Calculated properties

[DFT-r2SCAN] S-doped Cu Σ7(123) GB (interstitial position 1, 2-fold supercell): segregation energy per defect = -0.845 eV, boundary energy = 0.68 J/m², excess volume = 0.598 Å, specific resistance = 0.4571 fΩ m²
[DFT-r2SCAN] Ru (10-13) GB (2× cell) with V_Ru (loose site) + V_Ru (tight site): segregation energy per defect = -0.325 eV, boundary energy = 2.58 J/m², excess volume = 0.588 Å, specific resistance = 0.6159 fΩ m²
[PET-MAD (a learned potential, unrelaxed)] In for Si in plane 2 (site 4, with 4 Si as neighbours) at a contact of amorphous Ti0.50Si0.50 on Si, sample 20: segregation energy from the bulk = -0.518 eV
[CCSD(T) at the basis limit] formation of H3C–CHI–SiH3 from CHI and H3C–SiH3 by insertion: insertion barrier = 11.90 kJ/mol, reaction energy = -362.21 kJ/mol, singlet-triplet gap of the attacker = 21.16 kJ/mol
[a tunnelling model on r2SCAN (VASP, relaxed)] Ga_Ge in the film at the a-Ti0.50Ge0.50/Ge interface (sample 1, site 7, neighbors: 7 Ti, 1 Ge): log10 of the contact resistivity in Ω cm² = -9.10
[HSE06 + spin-orbit coupling] substitutional P on Si site 1 (2 Ti, 1 Ge and 3 Si neighbors) in plane 1 of the amorphous Ti0.50(Si,Ge)0.50/Si0.5Ge0.5 interface (sample 4): segregation energy from the bulk = -0.978 eV, shift of the electron barrier = -0.0464 eV
[PET-MAD (a learned potential)] O/V(110) (ε = -4.8%): O adsorption energy at 1/4 ML = -6.43 eV, O adsorption energy from 1/4 to 1/2 ML = -5.30 eV, O adsorption energy from 1/2 to 1 ML = -4.07 eV, upright O vibration at 1/4 ML = 553 cm⁻¹
[LDA (SIESTA, unrelaxed, basis: double-ζ polarised, transmission mesh ang: 130)] Σ13(510) molybdenum grain boundary with sulfur replacing the host atom at the large-volume site: specific resistance = 0.7895 fΩ m²